Calculated properties

drift-diffusion with the PBEsol barrier (HSE06 oxide band edges) gives the TiC electrode on HfO2/SiO2 (2.2 nm/0.4 nm) with 1 cap-plane La, 3 oxygen-plane and 4 contact-plane vacancies, and the second plane containing both 1 N and 2 O a VT of 0.456 V and a channel charge density of 4.37 10¹²/cm². drift-diffusion with the PBEsol/HSE06 barrier predicts that TiN on 2.76 nm HfO2 and 0.4 nm SiO2, oxygen plane with 2 N, contact plane with 4 Ir has a VT of 0.507 V and a channel charge density of 2.99 10¹²/cm². LDA predicts that WC/HfO2/SiO2 (t_HfO2 = 2.8 nm, t_SiO2 = 0.4 nm, O plane with 1 N, contact plane with 3 Pd) has a VT of 0.288 V, a log10 gate leakage of -6.66 A/cm², a channel charge density of 6.76 10¹²/cm², an effective WF of 4.49 eV and a separation work of 3.64 J/m². drift-diffusion with the PBEsol/HSE06 barrier gives the HfN metal gate on 1.8 nm of HfO2 over 0.7 nm of SiO2 with 1 zirconium atom(s) in the capping plane and with 3 oxygen-plane and 4 contact-plane sites vacant a VT of -0.260 V and a channel charge density of 15.6 10¹²/cm².